Computed values

According to RPBE on r²SCAN geometries, vacancy-mediated silicon diffusion in vanadium(III) nitride (VN) [P-6m2] (on V's site, paired with a vacancy of V, rich limits set by the pure elements or spontaneous vacancies, ignoring other compounds) (remark: the same calculation in r2SCAN missed its lab check; a structure wasn't relaxed in its final electronic state; diffusion in real samples may be far faster) has a diffusion activation energy at the equilibrium vacancy concentration under V-rich conditions of 5.92 eV and a diffusion activation energy at the equilibrium vacancy concentration under N-rich conditions of 3.97 eV. According to ωB97M-V/SMD//B3LYP-D4, the first transition state in the aqueous cleavage of the Zr-O bond of Zr(OSiH3)2(OH)-OSiH3 (a cluster model of a silicate of Zr) by H2O2 (keeping its O-O bond) (3 further explicit waters, etchant at 1 mol/L, a path on which the metal first binds the new group; at this point: Zr-O forms) has a Wiberg bond index of the Zr–O bond to the leaving group of 0.90, an IAO net charge q(Zr) of the central atom of 1.77 e, a leaving-oxygen IAO charge of -0.90 e and a bond order (Wiberg) of the nascent Zr–O bond of 0.07. According to r²SCAN+rVV10 on rescaled r²SCAN geometries, the bound O–vacancy pair, with the vacancy on the Ta site, in TaTiN2 [I41/amd] (O next to 1 Ti and 2 Ta and 3 N, one Ti atom moved from its own site to a site of Ta) (remark: not checked against measurements; the real crystal is probably full of vacancies, unlike this ideal one; the lone vacancy reconstructs, with one Ti atom moved from its own site to a site of Ta) has a binding energy of interstitial oxygen to the vacancy excluding ZPE (positive for attraction) of 0.89 eV and an E_b(O–vacancy) for interstitial O (positive = bound, incl. r²SCAN ZPE) of 0.90 eV. At the HSE06 level, the silver-vacancy pair (Ag(Zn)–V(Zn)) in wurtzite zinc monoxide [P63mc] (charge +1, spin 1, about C1 symmetry, nucleus: O with 3 Zn at 1.92 to 1.93 Å, 3.45 Å from the atom with the most spin) (remark: the ground state is unsure) shows a ¹⁷O isotropic hyperfine coupling constant of -6.05 MHz, an A_dip(¹⁷O) (A∥ = A_iso + 2A_dip) of -3.91 MHz, a ¹⁷O nuclear quadrupole coupling e²Qq/h of 2.12 MHz, a quadrupolar asymmetry parameter η_Q of 0.46, a spin-up minus spin-down electron count in the atom's Voronoi cell of 0.059 electrons and a l = 0 projected spin population in the atom's PAW sphere of 0.002 electrons. At the r²SCAN level, interstitial tungsten in monoclinic hafnium(IV) oxide (net spin 1 μB at charge +3 and 0 μB at charge +2) (remark: this method missed its lab check) shows a (3+/2+) level relative to the valence band maximum of 2.41 eV and a (3+/2+) level's depth below the conduction band minimum of 2.17 eV. According to HSE06, a Si vacancy near the interface of a HfO2/SiO2 bilayer on Si0.75Ge0.25(001) strained to match Si (7.3 Å into the Si0.75Ge0.25 from interface 4, the lower (001) face of Si0.75Ge0.25 against SiO2, at a site bonded to 1 Ge + 3 Si) (remark: one site in one model; the carrier is trapped on other atoms nearby) has a net spin polarization N↑ − N↓ in charge state +1 of 1 μ_B, a shortest Si–Ge separation across the vacancy, charge state +1 of 2.97 Å and a largest local magnetic moment by Hirshfeld analysis, on Ge, charge state +1 of 0.42 μ_B. At the HSE06 level, F on O's site next to Ge on Al's site in alpha-Al2O3 [R-3c] (charge +1, spin 1/2, about C1 symmetry, nucleus: F with 3 Al at 1.82 to 2.12 Å, part of the defect, 2.3 Å from the atom with the most spin) (remark: this charge is never the stable one; in a test radical the isotropic part was over 25% off the all-electron value) shows an isotropic part of the fluorine-19 hyperfine coupling of 877 MHz and an anisotropic ¹⁹F hyperfine constant b (A∥ = a + 2b) of 107 MHz. At the r²SCAN level, grain-boundary diffusion of Al in the fcc Cu Σ5 (001) twist boundary (remark: this method missed its lab check) shows a migration energy of the substitutional aluminum–copper vacancy complex along [310] of 0.37 eV.